Compound; Symmetry; System; Method; Remark; Result
one Na atom on a substrate-free InSe single layer with an isolated Se vacancy in the uppermost Se plane; -; -; rev-vdW-DF2 on r²SCAN+rVV10 geometries; not checked against measurements; "permeation barrier through the sheet from the upper side, relative to the adsorption site where the atom lands 1.92 eV; ΔE‡ for upward passage through the sheet, relative to the landing site on the lower face 2.21 eV"
unimolecular decomposition of PHBr(g) to PBr(g) and H(g); -; -; B2GP-PLYP-D3(BJ)//ωB97X-D3(BJ); not checked against measurements; bond dissociation energy at 0 K 2.96 eV
amorphous Al2O3 surface with an OH density of 7.2 nm⁻²; -; "reaction Mo(CO)6 → Mo(CO)5* + CO at a full inhibitor layer of ethanol (bound by EtOH + OH* → C2H5O* + H2O; 5.4 per nm²), 1.11 nm² of surface per supercell"; r²SCAN+rVV10; "not checked against measurements; a surface atom is drawn up, over an unknown barrier; one patch of a glass that a learned potential made; the slab has a lower form"; "reaction energy before product desorption, relative to the separated reactants 1.86 eV; reaction energy from the separated reactants to the separated products 1.95 eV"
added oxygen atom in amorphous TiN; -; most stable position in a single cell, titanium neighbors at 1.95, 1.99, 2.02 and 2.05 Å; r²SCAN; a learned potential made the glass; "lowest of the three normal-mode frequencies of oxygen in a rigid host 395 cm-1; second-highest of the three vibrational frequencies of O in the frozen host 450 cm-1; vibration frequency of the stiffest of the three oxygen modes in a static host 618 cm-1"
F⁻ production by DEA to gas-phase COF2 with FCO as the neutral fragment; -; -; B2GP-PLYP-D3(BJ)//ωB97X-D3(BJ); not checked against measurements; minimum energy thermochemically required for the reaction at 0 K 1.75 eV
the gas-phase reaction Al(CH3CH(CH2)CH3)2I → Al(CH3CH(CH2)CH3)(CH3)I + CH3CHCH2; -; -; optB88-vdW//PBE0-D3(BJ); not checked against measurements; ΔH_298K of reaction 74.1 kJ/mol
amorphous-phase Ga2O3; -; "Ga atom (bonded to 4 O; 3.80 Å from the defect) at an O vacancy holding one H (charge +1; as H on metal; the missing O was bonded to 3 Ga; nearest metals Ga at 1.7 Å, Ga at 2.0 Å, Ga at 2.0 Å, Ga at 2.9 Å and Ga at 3.1 Å)"; LAK on r²SCAN geometries; "such values missed their lab check; a learned potential made the glass; the sign means little, as η is near 1"; nuclear quadrupole coupling constant C_Q of ⁷¹Ga -2.8 MHz
a-BN with sp² hybridization; -; reaction B-N + H2 → B-H + H-N of one molecule with one B-N bond, one representative bond, d(B–N) = 1.45 Å, forming ∠B–N–B = 116° and 130°, attacked B bound to 3 N, leaving N to 3 B; r²SCAN+rVV10; "this method missed its lab check on reaction energies; the glass is a bond-switching model; the attacked bond doesn't fully break"; "ΔGr (T = 25 °C, pi = 1 bar for every gas) 0.76 eV; ΔGr (T = 400 °C, pi = 1 bar for every gas) 1.28 eV; ΔGr (T = 900 °C, pi = 1 bar for every gas) 1.98 eV"
monoclinic HfO2(-111) fluorinated to 18.3 F atoms/nm²; -; "surface Hf atom (bonded to 3 O and 4 F, and to Cl of the adsorbate; 1.8 Å below the adsorbate-free surface's top heavy atom) beside intact adsorbed HfCl4, coverage = 0.76/nm2"; HSE06 ΔSCF on r²SCAN+rVV10 geometries; "its lab check passed, but had no case like this; the surface is metastable, as it has a lower form; partly dissociated, with a bond stretched by over 18%; a bond of the surface opens; less sure, as electrons probably drifted into a level that the hole pulls down; less sure for a transition metal in a compound"; Hf 4f7/2 chemical shift referenced to the substrate's own Hf 4f7/2 line 1.01 eV
the gas-phase ion-pair formation e⁻ + MoO(acac)2 → MoO(acac)⁺ + acac⁻ + e⁻; -; acac: acetylacetonato; PBE0-D3(BJ)//ωB97X-D3(BJ); not checked against measurements; minimum energy thermochemically required for the reaction at 0 K 7.91 eV
alpha-quartz SiO2; P3221; B on Si's site next to a vacancy of O, charge 0, spin 1/2, about C1 symmetry, nucleus: O with 2 Si at 1.61 to 1.63 Å, 1.63 Å from the atom with the most spin; DD-PBE0 on HSE06 geometries; -; "isotropic hyperfine parameter a for ¹⁷O -52.5 MHz; axial component of the ¹⁷O hyperfine tensor, (A∥ − A_iso)/2 -12.5 MHz; e²qQ/h for ¹⁷O -5.31 MHz; N↑ − N↓ in the atom's Voronoi cell 0.073 electrons"
solid Al2(tmeda)(Me)6; -; molecular solid, space group: P21/c, formula units per primitive cell: 2; rev-vdW-DF2; -; "mean Al–C bond distance 1.995 Å; mean Al–N bond distance 2.087 Å; shortest intermolecular H···H distance 2.20 Å; shortest intermolecular C···H distance 2.77 Å; shortest intermolecular C···C distance 3.73 Å"
amorphous-phase InGaZnO4; -; "O atom (bonded to 2 In and 1 Ga; 2.97 Å from the defect) at an O vacancy (charge 0; the missing O was bonded to 2 Ga and 1 Zn; nearest metals Ga at 1.4 Å, Ga at 1.5 Å, Zn at 2.8 Å, In at 2.9 Å and In at 3.4 Å)"; r²SCAN; "not checked against measurements; a learned potential made the glass; includes a lasting rearrangement of the glass; with the core hole its sign may differ"; "ΔEB(O 1s, initial state) with respect to the pristine-film O average 0.00 eV; O 1s binding energy shift in the initial-state approximation, relative to the same atom without the defect 0.06 eV"
pseudomorphic V film on Ir(111); -; -; r²SCAN+rVV10; this method missed its lab check on wetting; "differential formation energy per atom of monolayer 1, unstrained bulk metal reference (wetting if negative) -0.33 eV; film growth energy per atom for monolayer 2, referenced to the relaxed bulk metal -0.14 eV; film growth energy per atom for monolayer 3, referenced to the relaxed bulk metal 0.09 eV; difference in surface energy between the 1 ML-covered and clean substrate, film atoms referenced to the bulk metal -0.82 J/m^2; energy released per atom on forming the first monolayer from free gas-phase atoms (positive if exothermic) 5.24 eV; E_buried − E_overlayer per film atom, for the first monolayer under the top substrate layer -1.14 eV"
strontium- and zirconium-codoped wurtzite AlN, with 4.17% and 4.17% of cation sites occupied, respectively; -; no applied stress, one SQS realization with cell contents Al44Sr2Zr2N48, uniformly poled (one domain); r²SCAN; the same calculation in r2SCAN+rVV10 missed its lab check; "33 component of the piezoelectric strain tensor d 6.8 pm/V; 31 component of the piezoelectric strain tensor d -2.7 pm/V; 15 component of the piezoelectric strain tensor d -3.2 pm/V; thin-film piezoelectric coefficient d33,f along c, substrate-clamped 5.01 pm/V"
amorphous indium gallium zinc oxide with an atomic ratio of In:Ga:Zn = 2:1:1; -; "O atom (bonded to 1 In, 1 Ga and 2 Zn; 3.53 Å from the defect) at interstitial H (charge +1; as a hydroxyl; nearest metals Ga at 2.3 Å, In at 2.4 Å, Ga at 2.5 Å, Ga at 2.8 Å and In at 3.0 Å)"; r²SCAN; "not checked against measurements; a learned potential made the glass; without the cell's charged background, about 0.2 eV higher per unit of positive charge; with the core hole its sign may differ"; "ΔEB(O 1s, initial state) with respect to the pristine-film O average 0.32 eV; O 1s binding energy shift in the initial-state approximation, relative to the same atom without the defect 0.08 eV"